First-principles data

AuPaTh2As2 in P-3m1, spin polarisation off / r2SCAN+rVV10 / modulus of rigidity: 40 GPa / Young's modulus: 107 GPa
Ta2SbO7 in Cc / r2SCAN+rVV10 / enthalpy of formation: -2.65 eV atom⁻¹
Fe4As2O9 in P321 / r2SCAN+U+rVV10 / mass density: 4.64 g/cm3 / energy above the lowest-energy combination of other phases: 39 meV per atom
BaFe2O4 (barium monoferrite) in Cmc21, transition: Néel / r2SCAN+U fit to orders / MFA antiferromagnetic transition temperature T_N by energy-mapping analysis: 1280 K / Weiss constant from a fit to ordered spin states: -1296 K / magnon band width W_mag (fit to spin configurations): 133 meV / spin-wave velocity (total-energy mapping): 37.0 km/s